DFT results

Within r2SCAN on HSE06 geometries, a substitutional Au atom (Au_{Si}) in diamond cubic Si [Fd-3m] (charge 0, spin 1/2, about C1 symmetry, nucleus: Si with 4 Si at 2.35 to 2.36 Å, 5.96 Å from the atom with the most spin) (remark: not the lowest state that a search found; the ground state is unsure) is found to have a N↑ − N↓ in the atom's Voronoi cell of 0.030 electrons.